Simulation summary

Compound; Functional; Remark; Result
the gas-phase reaction Y(OiPr)3 + NH3 → Y(NH2)(OiPr)2 + iPrOH; r²SCAN-D4//PBE0-D3(BJ); "not checked against measurements; the saddle lies below the separated products; the reactants first form a complex; the barrier from the reactants' complex may be much higher"; activation enthalpy at 298 K (one step, from separated reactants) -36.0 kJ/mol
gas-phase reaction SiH4 + HF → SiH3F + H2; ωB97M-V//PBE0-D3(BJ); "not checked against measurements; the barrier from the reactants' complex may be much higher"; "activation enthalpy at 298 K (one step, from separated reactants) 128.3 kJ/mol; Gibbs energy of activation at 298 K and 1 bar (one step, from separated reactants) 161 kJ/mol; Gibbs energy of activation at 500 K and 1 bar (one step, from separated reactants) 185 kJ/mol; Gibbs energy of activation at 700 K and 1 bar (one step, from separated reactants) 208 kJ/mol"
gas-phase reaction Sn(OEt)4 + H2S → Sn(OEt)3(SH) + EtOH; CCSD(T)//PBE0-D3(BJ); "not checked against measurements; the barrier from the reactants' complex may be much higher"; activation enthalpy at 298 K (one step, from separated reactants) 6.1 kJ/mol
the gas-phase addition RuO4 + H2O → RuO3(OH)2; PW6B95-D3(BJ)//ωB97X-D3(BJ); not checked against measurements; activation enthalpy at 298 K (from separated reactants, singlet path) 128.9 kJ/mol